We ran GLLB-SC on Ga4Al2SbPAs4 (C2, #5) (ε_biax = +2% in the (001) plane, all other strains zero) and found that its calculated band gap E_g is 0.97 eV.

When Fe5Pt3Ni2 intermetallic (P4/mmm, #123) is calculated with AM05 (remark: doubtful: it includes the strain energy of another functional's geometry), the enthalpy of formation is -0.11 eV/atom.

We ran PBE+D3 on Zn3PAs (P-6m2, #187) and found that its V/N is 20.0 Å3/atom.

When Sr3HfTi2O9 (P4/mmm) (-1.6% biaxial strain in the (110) plane) is calculated with HSE06, the calculated band gap E_g is 3.30 eV.

We ran PBE+U on Gd2AuGa7 (P4mm) and found that its calculated E_CBM − E_VBM over the mesh k-points only (may exceed the true E_g, taken as 0 if below 0.1 eV) is 0.00 eV.

We ran PBE on ordered In0.25Al0.75As (Pm, #6) and found that its calculated minimum direct band gap is 1.012 eV.

We ran LDA on MgZnGe2O6 (R3) and found that its second-order elastic constant C13 is 104.4 GPa, its second-order elastic constant C33 is 296.6 GPa, its second-order elastic constant C44 is 63.47 GPa, its ν_VRH is 0.305, its longitudinal wave speed c_L in a polycrystal is 7.409 km/s and its aggregate shear-wave velocity V_S is 3.926 km/s.

When an atomically thin sheet of zirconium tin telluride (ZrSnTe4) is calculated with PBE, the electronic density of states near the Fermi level (within about 0.2 eV) is 0.317 states/eV per atom.

When yttrium chromium oxide (YCrO3) (R-3c, #167) ((0001) biaxial strain, ε = -1.5%) is calculated with PET-OMat-S (machine-learned potential) (remark: doubtful: the cells may differ in a second way, such as a distortion that only some of them made, so their differences needn't come from the stated change), the average in-plane stress (tensile positive) is -6.196 GPa.

We ran PET-OMat-S (machine-learned potential) on PdPtNi2 intermetallic (R-3m, #166) and found that its lowest optical phonon frequency at Γ (imaginary shown as negative) is 62.24 cm-1.

We ran PBEsol on indium niobium carbide (InNbC2) (P63mc, #186) ((11-20) biaxial strain, ε = -1.2%) and found that its energy relative to the unstrained structure is 3.052 meV atom⁻¹ and its average in-plane stress (tensile positive) is -2.545 GPa.

When KBiTe2 (R-3m) (+1.6% biaxial strain in the (0001) plane) is calculated with PBE (remark: doubtful), the hole conductivity effective mass (directional harmonic mean) is 1.282 m_e.

We ran PBEsol on vanadium manganese boride (VMnB2) (Amm2, #38) and found that its V/N is 8.4 Å3/atom.

When InC (Fm-3m) (on the lattice of InN) is calculated with r2SCAN, the electronic density of states near the Fermi level (within about 0.2 eV) is 0.474 states/eV per atom, the average v_F is 8.385 10⁵ m/s, the VRH shear modulus G is 80.45 GPa, the modulus of elasticity (Hill average) is 213.6 GPa, the second-order elastic constant C11 is 358.7 GPa and the second-order elastic constant C12 is 129.8 GPa.

When tin tungsten oxide (SnWO5) (Pmc21, #26) (-1% strain applied along the [001] axis) is calculated with r2SCAN, the V/N is 15.7 Å3/atom.

When RuTiV2O8 (Cm) is calculated with PBEsol, the V/N is 11.4 Å3/atom.